We ran PBE0-D3(BJ) on the gas-phase reaction BMe(OH)2 → B(OH)2 + Me and found that its r(B-C), leaving ligand, reactant geometry is 1.570 angstrom, its overall Wiberg-Mayer bond order between the leaving ligand and the rest of the complex is 0.98, its reciprocal of the compliance constant of the bond that breaks is 379 N/m, its q_Bader(LG), reactant (LG = leaving group) is -0.65 e and its vertical bond dissociation energy, electronic energy only is 494 kJ/mol. When the gas-phase reaction BF3(CO) → BF3 + CO is calculated with PBE0-D3(BJ) (remark: a ligand is only loosely held), the r(B-C), leaving ligand, reactant geometry is 2.788 angstrom, the overall Wiberg-Mayer bond order between the leaving ligand and the rest of the complex is 0.08, the q_Bader(LG), reactant (LG = leaving group) is 0.02 e and the vertical bond dissociation energy, electronic energy only is 12 kJ/mol.